| crystal | symmetry | case | theory | result |
|---|---|---|---|---|
| monoclinic ordered Ge$_{0.5}$Si$_{0.5}$O$_{2}$ | C2 | -2% biaxial strain in the (001) plane | DFT-PBEsol | longest Si–neighbour distance in the first coordination sphere 1.633 Å; out-of-plane strain normal to (001) 0.497 % |
| monoclinic IrPt$_{2}$NiSi$_{4}$ | Pm | +0.75% biaxial strain in the (100) plane | DFT-PBE | longest Si–neighbour distance in the first coordination sphere 2.803 Å; out-of-plane strain normal to (100) -0.540 % |
| orthorhombic YbSi | Cmcm | +0.8% uniaxial strain along [100] | DFT (r2SCAN) | longest Si–neighbour distance in the first coordination sphere 2.423 Å; mean lateral strain ε$_{lat}$ -0.208 % |
| orthorhombic PdNiSi$_{2}$ | Pmn2$_{1}$ | -2.4% uniaxial strain along [010] | DFT-PBEsol | longest Si–neighbour distance in the first coordination sphere 2.683 Å; mean lateral strain ε$_{lat}$ 0.811 % |
| B31 nickel monosilicide | - | at 20 GPa | DFT-PBEsol | longest Si–neighbour distance in the first coordination sphere 2.583 Å; volume change -8.675 % |
| monoclinic Ge$_{2}$Si$_{5}$ | Cm | at 2 GPa | DFT-PBEsol | longest Si–neighbour distance in the first coordination sphere 2.393 Å; volume change -2.165 % |
| monoclinic ordered Si$_{1.5}$Ge$_{0.5}$C | Cm | -0.75% biaxial strain in the (001) plane | DFT (r2SCAN) | longest Si–neighbour distance in the first coordination sphere 1.970 Å; out-of-plane strain normal to (001) 0.586 % |
| monoclinic GeSi$_{2}$N$_{4}$ | P2$_{1}$/m | +1% biaxial strain in the (001) plane | DFT (LDA) | longest Si–neighbour distance in the first coordination sphere 1.754 Å; out-of-plane strain normal to (001) -0.764 % |
| orthorhombic silicon diselenide | Ibam | -1.5% biaxial strain in the (001) plane | r2SCAN+D3(BJ) | longest Si–neighbour distance in the first coordination sphere 2.280 Å; out-of-plane strain normal to (001) 0.061 % |
| orthorhombic SnGe$_{2}$SiO$_{8}$ | Pmmm | - | DFT-PBE | longest Si–neighbour distance in the first coordination sphere 1.889 Å |
| W3GeSi5 | Fmm2 | at 8 GPa | DFT (r2SCAN) | longest Si–neighbour distance in the first coordination sphere 2.634 Å; volume change -3.254 % |
| orthorhombic PtPdSi$_{2}$ | Pmn2$_{1}$ | -1% uniaxial strain along [010] | DFT-PBE | longest Si–neighbour distance in the first coordination sphere 2.849 Å; mean lateral strain ε$_{lat}$ 0.332 % |
| monoclinic ordered WGe$_{0.5}$Si$_{1.5}$ | Pm | +3% uniaxial strain along [001] | DFT (r2SCAN) | longest Si–neighbour distance in the first coordination sphere 2.787 Å; mean lateral strain ε$_{lat}$ -0.422 % |
| C54 TiSi2 | Fddd | at 8 GPa | DFT-PBEsol | longest Si–neighbour distance in the first coordination sphere 2.718 Å; volume change -4.637 % |
| orthorhombic ScVSi$_{2}$ | Pmn2$_{1}$ | -2% biaxial strain in the (001) plane | DFT-PBE | longest Si–neighbour distance in the first coordination sphere 2.956 Å; out-of-plane strain normal to (001) 1.258 % |
| orthorhombic RuCoNi$_{2}$Si$_{8}$ | Cmmm | - | DFT-PBE | longest Si–neighbour distance in the first coordination sphere 2.923 Å |
| monoclinic CoIr$_{2}$NiSi$_{4}$ | Pm | -0.5% biaxial strain in the (001) plane | DFT-PBE | longest Si–neighbour distance in the first coordination sphere 2.745 Å; out-of-plane strain normal to (001) 0.441 % |
| orthorhombic ordered Hf$_{0.25}$Ti$_{0.75}$Si$_{2}$ | C222 | - | DFT (LDA) | longest Si–neighbour distance in the first coordination sphere 3.258 Å |
| monoclinic ZrTiV$_{2}$Co$_{4}$Si$_{4}$ | Pm | -1% biaxial strain in the (001) plane | DFT-PBE | longest Si–neighbour distance in the first coordination sphere 2.686 Å; out-of-plane strain normal to (001) 0.811 % |
| monoclinic ZrNbRu$_{2}$Si$_{2}$ | Pm | +1% biaxial strain in the (010) plane | DFT (r2SCAN) | longest Si–neighbour distance in the first coordination sphere 2.790 Å; out-of-plane strain normal to (010) -1.274 % |
| In2GeSiO7 | Cm | +1% biaxial strain in the (001) plane | DFT-PBEsol | longest Si–neighbour distance in the first coordination sphere 1.654 Å; out-of-plane strain normal to (001) -1.025 % |
| monoclinic ordered Si$_{0.5}$Ge$_{0.25}$Sn$_{0.25}$ | Cm | -1% uniaxial strain along [100] | DFT-PBEsol | longest Si–neighbour distance in the first coordination sphere 2.590 Å; mean lateral strain ε$_{lat}$ 0.299 % |
| SnSiGe2 | Cm | +1% biaxial strain in the (001) plane | DFT (r2SCAN) | longest Si–neighbour distance in the first coordination sphere 2.470 Å; out-of-plane strain normal to (001) -0.618 % |
| monoclinic ordered Si$_{0.5}$Sn$_{0.5}$ | Cm | -1% uniaxial strain along [010] | DFT-PBEsol | longest Si–neighbour distance in the first coordination sphere 2.600 Å; mean lateral strain ε$_{lat}$ 0.239 % |
| orthorhombic TiNbSi$_{2}$ | Immm | - | DFT-PBEsol | longest Si–neighbour distance in the first coordination sphere 2.941 Å |
| orthorhombic NbTi$_{3}$Si$_{8}$ | Pmm2 | +1% uniaxial strain along [100] | DFT-PBEsol | longest Si–neighbour distance in the first coordination sphere 3.073 Å; mean lateral strain ε$_{lat}$ -0.277 % |
| WMo2Si6 | C222 | -1% uniaxial strain along [100] | DFT-PBEsol | longest Si–neighbour distance in the first coordination sphere 2.662 Å; mean lateral strain ε$_{lat}$ 0.196 % |
| orthorhombic ordered Sn$_{2.25}$Si$_{0.75}$O$_{4}$ | C222 | - | DFT (r2SCAN) | longest Si–neighbour distance in the first coordination sphere 1.874 Å |
| orthorhombic YRe$_{2}$SiC | Cmcm | +1.5% uniaxial strain along [001] | DFT (r2SCAN) | longest Si–neighbour distance in the first coordination sphere 2.495 Å; mean lateral strain ε$_{lat}$ -0.504 % |
| Nb2Ti6Si7Ge | Pmmm | at 6 GPa | DFT (r2SCAN) | longest Si–neighbour distance in the first coordination sphere 2.906 Å; volume change -4.362 % |
| monoclinic ordered Ge$_{0.375}$Si$_{0.625}$ | Cm | -1.5% biaxial strain in the (100) plane | DFT (r2SCAN) | longest Si–neighbour distance in the first coordination sphere 2.459 Å; out-of-plane strain normal to (100) 0.860 % |
| Co2PtSi6 | Immm | -0.75% biaxial strain in the (100) plane | DFT-PBEsol | longest Si–neighbour distance in the first coordination sphere 2.961 Å; out-of-plane strain normal to (100) 0.692 % |